Simulation summary

| compound | space group | case | theory | remark | result |
|---|---|---|---|---|---|
| Ru(0001) with a terrace Cl coverage of 4.0 nm⁻² | - | etch step *RuO + *Cl → RuOCl(g) (the Ru is an adatom, and takes Cl from the terrace), surface unit cell of 1.01 nm² | RPBE//r²SCAN+rVV10 | not checked against measurements; a structure isn't fully relaxed; the open-shell product is less sure; the product is barely a minimum | desorption energy of the gaseous product 3.39 eV |
| hexagonal MoP | P-6m2 | suspended (10-10)-oriented film, 1.12 nm in thickness,, thickness: 8 atomic layers, termination: asymmetric (P on top), adsorbate: Cl (ordered, top side only), coverage: 9.7 atoms/nm² | RPBE on rescaled r²SCAN geometries | this method missed its lab check on elements' work functions | work function (mean of the top and bottom faces) 4.46 eV |
| elementary step SiH2I* → SiHI* + H* on Si-terminated MoSi2(10-11) (hexagonal phase) | - | - | optB88-vdW//rev-vdW-DF2 | the same calculation in rev-vdW-DF2 missed its lab check; the surface itself rearranges; no saddle, as the path falls straight to the products | energy of the proposed path's top above the adsorbed reactant 0.03 eV |
| otherwise H-covered Si(001)-2×1 | - | gain peak (mostly the Ge-H stretch of GeH bonded to Ge and two Si) in the infrared difference spectrum (after less before, reacting groups only, field normal to the surface, 20 cm-1 line width) of the step NH3(g) → NH2* + H* (at the two atoms of one dimer (bare Ge and bare Ge)), 2.4 nm² cell | r²SCAN+rVV10 | not checked against measurements; this method's intensities are noisy on Si and Ge, and weak ones by twofold or more; the product may have lower forms | infrared intensity gained (per cell, as that of one line of the same height) 20 km/mol |
| gas-phase dissociative electron attachment e⁻ + Sb(vinyl) → Sb + C2H3⁻ | - | - | B2GP-PLYP-D3(BJ)//ωB97X-D3(BJ) | not checked against measurements | thermochemical threshold energy at 0 K 1.87 eV |
| gas-phase ion-pair formation e⁻ + Hf(CH2tBu)Cl3 → HfCl3⁻ + CH2tBu⁺ (rearranged) + e⁻ | - | - | r²SCAN-D4//ωB97X-D3(BJ) | not checked against measurements | thermochemical threshold energy at 0 K 8.43 eV |
| a-InGaZnO4 (cooling rate 270 K/ps) | - | O atom (bonded to 3 In and 1 Ga; 3.40 Å from the defect) at an O vacancy holding one H (charge +1; as H on metal; the missing O was bonded to 1 In, 1 Ga and 2 Zn; nearest metals Zn at 1.6 Å, In at 2.2 Å, Zn at 2.6 Å, Ga at 3.1 Å and In at 3.4 Å) | r2SCAN meta-GGA | not checked against measurements; a learned potential made the glass; includes a lasting rearrangement of the glass; without the cell's charged background, about 0.2 eV higher per unit of positive charge; with the core hole its sign may differ | initial-state O 1s binding-energy shift (relative to its element's mean in the defect-free film) 0.31 eV; initial-state O 1s binding-energy shift (relative to the same atom without the defect) 0.10 eV |
| cubic ZnSe | F-43m | glide on (111) with slip vector 1/2[1-10], shuffle-type slip, interplanar direction extended by 3%, energy counted with the work against the fixed normal stress | r2SCAN meta-GGA | not checked against measurements | unstable stacking fault energy (also relaxed sideways) 775 mJ/m²; fraction of the slip at the energy's maximum (also relaxed sideways) 0.5 |
| amorphous Ga-Zn-O with Ga:Zn = 5:1 | - | O atom (bonded to 1 Ga and 2 Zn; to 1 Ga and 3 Zn without the defect; 2.94 Å from the defect) at an O vacancy (charge 0; the missing O was bonded to 2 Ga and 2 Zn; nearest metals Zn at 1.6 Å, Ga at 1.6 Å, Zn at 2.2 Å, Ga at 2.3 Å and Ga at 3.2 Å) | r2SCAN meta-GGA | not checked against measurements; a learned potential made the glass; with the core hole its sign may differ | initial-state O 1s binding-energy shift (relative to its element's mean in the defect-free film) -0.59 eV; initial-state O 1s binding-energy shift (relative to the same atom without the defect) -0.13 eV |
| surface decomposition of SiF2* to SiF* + F* on the Si termination of TaSi2(10-12) | - | - | rev-vdW-DF2 | this method missed its lab check; the surface itself rearranges | activation barrier from the adsorbed reactant 0.46 eV; energy of the transition state relative to the gas-phase reactant -1.28 eV |
| α-cristobalite SiO2(101) with 4.9 single Si-OH groups per nm² | - | reaction O-SiCl3* + H2O → O-SiCl2(OH)* + HCl (co-reactant's ligand exchange; following O-H* + SiCl4 → O-SiCl3* + HCl; the grafted Si is bonded to one O of the surface), surface cell area 1.63 nm² | r²SCAN+rVV10 | - | lower bound on the transition state's imaginary frequency 183 cm-1 |
| hexagonal WC | P-6m2 | suspended (0001)-oriented film, 2.98 nm in thickness,, thickness 21 atomic layers, two W-terminated surfaces, T = 300 K, I ∥ [1-100] | PBEsol + non-self-consistent spin-orbit coupling on rescaled r²SCAN geometries | not checked against measurements | ballistic conductance per width 12.8 G₀/nm; ballistic conductance per cross-sectional area 0.333 ×10¹⁵ S/m²; ratio to the bulk's ballistic conductance per area 1.12; ratio to the bulk's conductivity (at the same constant relaxation time) 1.08 |
| Pca2_1 Hf0.5Zr0.5O2(111) ferroelectric capacitor with Mo(111) electrodes under short-circuit boundary conditions | - | sharp-interface monodomain model, 6 cation planes, ordered alloy supercell, Mo (bcc, Im-3m) strained to the film's in-plane cell, cubic fluorite reference for P | PBEsol on r²SCAN+rVV10 geometries | not checked against measurements; the electrode is strained by up to 7.2% | out-of-plane electric field in the film (negative if it opposes the polarization) 1.7 MV/cm |
| gas-phase oxidative-addition intermediate (reactants Mo(CO)5 + HI, product MoHI(CO)5) | - | on the singlet surface, new bonds made with the old ones still present | PBE0-D3(BJ)//ωB97X-D3(BJ) | not checked against measurements | enthalpy at 298 K relative to the separated reactants -67.3 kJ/mol |
| H-transfer step from adsorbed CH3C(O)2CHC(CH3)O to the Mo(111) surface, CH3C(O)2CHC(CH3)O* → CH3C(O)2CHC(CH2)O* + H* | - | - | r²SCAN+rVV10//rev-vdW-DF2 | the same calculation in rev-vdW-DF2 missed its lab check | activation barrier from the adsorbed reactant 0.19 eV |
| bridged organosilica glass (SiCOH) with 25% CH2 and 75% O bridges (simulated as Si32C16O48H32) | - | one Ne atom, in the ring of 8 Si, 2 C and 6 O atoms forming one cell's bottleneck, centered 1.51 Å from the closest atom of the undeformed glass, with a closest contact of 2.34 Å between Ne and H | r²SCAN+rVV10 | not checked against measurements; the glass is a bond-switching model | barrier to permeation (highest point of the easiest path through the glass, relative to the free gas) 0.17 eV; barrier to diffusion (highest point of the easiest path through the glass, relative to the lowest site) 0.31 eV; zero-point correction to the barrier to permeation 0.02 eV |
| AlBrI3 adsorbed on the Al/Sc termination of Al3Sc(111) | - | - | rev-vdW-DF2 | this method missed its lab check; some starts fell apart, so it may be short-lived | formation energy (against Al(s), HBr(g), HI(g) and H2(g)) -6.22 eV |
| α-Al2O3 | R-3c | Mo on Al's site, in its lowest form at each charge | DD-r²SCAN | the supercell may bias an open shell's anisotropy; not checked against measurements | lowest principal value of the elastic dipole (positive if it expands the crystal) (charge +1, Fermi level at the valence band top) 11.3 eV; middle principal value of the elastic dipole (positive if it expands the crystal) (charge +1, Fermi level at the valence band top) 11.3 eV; highest principal value of the elastic dipole (positive if it expands the crystal) (charge +1, Fermi level at the valence band top) 18.5 eV |
| wurtzite CdS | P6_3mc | N_{i} defect, dopant-favourable growth limit, μ_N − μ_N(elemental) = -1.03 eV | r²SCAN+rVV10 with HSE06 band edges | a lower state may be missing; not checked against measurements | formation energy with Fermi level at valence band top (charge +2) 3.25 eV; formation energy with Fermi level at valence band top (charge +1) 3.13 eV; formation energy with Fermi level at valence band top (charge 0) 4.49 eV; formation energy with Fermi level at valence band top (charge -1) 6.52 eV; formation energy with Fermi level in mid gap 4.24 eV |
| clean Si(111) 2×2 surface with Si adatoms | - | neutral Al atom on Si's site, surface cell area 1.54 nm² | HSE06-D3(BJ)//r²SCAN+rVV10 | r2SCAN+rVV10 missed its lab check; the reference has a trapped carrier, so it depends on that one's depth | segregation energy from the sixth atomic layer to an adatom's place (negative if favourable) -1.33 eV; segregation energy from the sixth atomic layer to the top atomic layer (a site that bears an adatom) (negative if favourable) -0.94 eV; segregation energy from the sixth atomic layer to the top atomic layer (a threefold site) (negative if favourable) -0.67 eV; segregation energy from the sixth atomic layer to the second atomic layer (negative if favourable) -0.58 eV; segregation energy from the sixth atomic layer to the third atomic layer (negative if favourable) -0.37 eV |
| gaseous ZrCl(OEt) | - | name: chloro(ethoxo)zirconium | ωB97M-V//ωB97X-D3(BJ) | - | Zr 5s share of the extra electron's orbital in the relaxed anion 67 %; Zr 4d share of the extra electron's orbital in the relaxed anion 28 %; share of the extra electron's orbital in the relaxed anion that lies outside the free atoms' occupied shells 5 %; root-mean-square radius of the extra electron's orbital in the relaxed anion 2.4 Å |
| RuAl | Pm-3m | free-standing 1.04 nm thick (100) film, 7 atomic layers, both faces Al-terminated, with 5.6 O atoms/nm² adsorbed in an ordered layer on the top face | RPBE on rescaled r²SCAN geometries | not checked against measurements | adsorption energy per O atom (against ½ O2, negative if bound, without zero-point energy) -2.90 eV |
| amorphous Si3N4, surface groups: 4.3 NH2/nm² + 4.3 NH/nm² | - | reaction [C5H7O2]* + Mo(C6H6)2 → [C5H7O2]Mo(C6H6)* + C6H6 at a full inhibitor layer of acetylacetone (enol) (bound by Hacac + NH2* → C5H7O2* + NH3; 3.4 per nm²), less one molecule per cell,, 1.16 nm² supercell, gas pressure 10 Pa | transition-state theory on HSE06-D3(BJ)//r²SCAN+rVV10 | not checked against measurements; a structure isn't fully relaxed; from a constrained structure, not a true saddle; its edge-sharing tetrahedra may be unusually reactive; one patch of a glass that a learned potential made; the slab has a lower form; with estimated vibrations | log10 of the reaction probability per collision (250 °C) -14.1 |
| Si3N4/Cu(111) interface with fcc Cu and a thin melt-quenched Si3N4 layer | - | 47 atoms/nm² layer, averaged over 2 samples, 89 Å² surface cell | LAK + Boltzmann transport | the same calculation in r2SCAN missed its lab check; a learned potential made the layer | diffuseness 1 - p of electron scattering (share of drift momentum lost, 0 if specular) 0.908; added resistivity times thickness per surface of a thick film 10.67 μΩ cm nm |